Computed values

Q: What does r2SCAN+U+rVV10 give for CrHP2O7·7H2O (P-1, No. 2)?
A: The E_form is -1.50 eV/atom.

Q: What does r²SCAN give for Pd4ZnAl3 (R-3m)?
A: The E_form is -0.82 eV/atom.

Q: What does r²SCAN give for C2Nb4SSb (P-6m2, No. 187)?
A: The E_form is -0.71 eV/atom.

Task: estimate the r2SCAN+rVV10 result for La4S3 (R-3m, No. 166).
Answer: E_form -2.05 eV/atom